Ga3AlP2N2 (Cmm2) was studied in GGA-PBEsol, where its modulus of rigidity (Hill average) equals 65.46 GPa, its VRH-averaged elastic modulus E equals 166.0 GPa, its ν (Hill average) equals 0.268, its Vickers hardness (empirical model) equals 9.885 GPa, its aggregate compressional wave velocity VP equals 6.816 km/s and its polycrystalline shear wave velocity equals 3.837 km/s.
Within DFT-LDA, orthorhombic Pt5PdGe2Si (No. 38) is found to have a near-Fermi-level density of states (DOS, window half-width ≈ 0.2 eV) of 0.217 states/eV per atom.
Within MACE-MPA-0 (machine-learned potential), monoclinic SrCaY2Au4Zn4 (No. 12) (-2.4% biaxial strain in the (001) plane) is found to have a volume of 22.3 Å³ per atom.
trigonal hafnium titanium tin carbide (HfTiSn2C4) (No. 156) (-3% biaxial strain in the (11-20) plane) was studied in HSE, where its computed direct gap Eg,dir equals 2.033 eV.
Within r²SCAN, orthorhombic sodium lithium selenide (NaLi2Se9) (No. 44) is found to have a computed VBM–CBM gap of 0.00 eV.
Within PBEsol+U, rhombohedral cadmium lead tin sulfide (Cd2Pb2SnS5) (No. 160) (remark: doubtful) is found to have a me* of 0.19 m0.
monoclinic YK2BiSeS3 (No. 6) was studied in GGA-PBEsol, where its Debye temperature from elastic constants equals 270.4 K.
rhombohedral Fe-Zn compound Fe3Zn (No. 166) was studied in r²SCAN, where its lattice parameter a equals 5.150 Å, its lattice constant c equals 6.309 Å, its density ρ equals 8.006 g/cc, its avg. NN distance rNN equals 2.575 Å and its mean Zn–neighbor distance (12 nearest neighbors) equals 2.575 Å.
MnCr2CuN (P4/mmm) was studied in HSE, where its net magnetic moment μ equals 2.21 Bohr magnetons per atom.
Within HSE, rhombohedral SbGaS3 (No. 161) is found to have a me* of 2.20 m0.
Within optB88-vdW, tetragonal Pd-Au-Zn compound PdAuZn (No. 107) is found to have a volume of 15.7 Å³ per atom.
Within GGA-PBEsol, MoAlB4 (P6/mmm) (-2.4% uniaxial strain along [1-100]) is found to have a lowest zone-center optical phonon frequency (negative if imaginary) of 132.7 1/cm.
Within r²SCAN, tetragonal Sr-Mg-Bi compound SrMg2Bi2 (No. 139) is found to have a volume of 31.0 Å³ per atom.
hexagonal strontium platinum boride (SrPt6B2) (No. 191) was studied in DFT-LDA, where its near-Fermi-level density of states (DOS, window half-width ≈ 0.2 eV) equals 0.278 states/eV per atom.
Within r2SCAN+D3(BJ)-ATM+SOC, monoclinic francium rubidium potassium hydride (Fr2RbK3H6) (No. 8) is found to have a volume of 26.4 Å³ per atom.
tetragonal beryllium zinc oxide (BeZn3O4) (No. 121) (at 5 GPa) was studied in DD-PBE0, where its computed direct gap Eg,dir equals 4.259 eV.